DFT results

IrPSe (Pmn2₁); DFT-r2SCAN; electrons per atom (filled shells, Ir 5d) 7.9; band centre from the valence band top (filled shells, Ir 5d) -3.35 eV; electrons per atom (filled shells, P 3p) 3.3; band centre from the valence band top (filled shells, P 3p) -4.42 eV; electrons per atom (filled shells, Se 4p) 4.3; band centre from the valence band top (filled shells, Se 4p) -4.52 eV
Y₅Te₄S (I4/mmm); r²SCAN+rVV10; electrons per atom (filled shells, Y 4d) 2.2; band centre from the Fermi level (filled shells, Y 4d) -3.18 eV; electrons per atom (filled shells, Te 5s) 1.6; band centre from the Fermi level (filled shells, Te 5s) -12.59 eV; electrons per atom (filled shells, Te 5p) 4.5; band centre from the Fermi level (filled shells, Te 5p) -4.26 eV
Gd6NiCl10 (P-1); r²SCAN+rVV10; electrons per atom (filled shells, Cl 3p) 5.4; band centre from the valence band top (filled shells, Cl 3p) -5.67 eV
BiSc₄Sb₂ (I4̄2d); DFT-r2SCAN; electrons per atom (filled shells, Sb 5s) 1.6; band centre from the Fermi level (filled shells, Sb 5s) -10.07 eV; electrons per atom (filled shells, Sb 5p) 4.0; band centre from the Fermi level (filled shells, Sb 5p) -3.29 eV
U₂LaCs₃Se₉ (P3̄m1); r²SCAN+rVV10; electrons per atom (filled shells, Cs 5p) 6.0; band centre from the valence band top (filled shells, Cs 5p) -7.94 eV; electrons per atom (filled shells, La 5d) 1.9; electrons per atom (filled shells, La 4f) 0.2; band centre from the valence band top (filled shells, La 4f) -1.43 eV; electrons per atom (filled shells, U 6d) 2.9
Ni₃MgLa₂P₄ (P4̄m2); DFT-r2SCAN; electrons per atom (filled shells, La 5d) 2.3; electrons per atom (filled shells, La 4f) 0.3; band centre from the Fermi level (filled shells, La 4f) -2.19 eV; electrons per atom (filled shells, Ni 3d) 8.9; band centre from the Fermi level (filled shells, Ni 3d) -2.31 eV; electrons per atom (filled shells, P 3p) 3.8
Hf3Zn2Ga2 (Immm); DFT-r2SCAN; electrons per atom (filled shells, Ga 4p) 2.7; band centre from the Fermi level (filled shells, Ga 4p) -2.94 eV
CdBiO₂At (P2₁/m); r²SCAN+rVV10; electrons per atom (filled shells, Bi 6s) 1.7; band centre from the valence band top (filled shells, Bi 6s) -8.88 eV; electrons per atom (filled shells, Bi 6p) 1.5; band centre from the valence band top (filled shells, Bi 6p) -3.76 eV; electrons per atom (filled shells, Cd 4d) 9.9; band centre from the valence band top (filled shells, Cd 4d) -7.54 eV